[r2SCAN fit to orders, mean field] Rb3Mn4CuP4 (I4/mmm), transition: Néel: mean-field Néel temperature by the fit to orders = 1366 K